Calculated properties

We ran DFT (r2SCAN) on BaZnGe in Cmcm and found that its calculated band gap is 0.0 eV.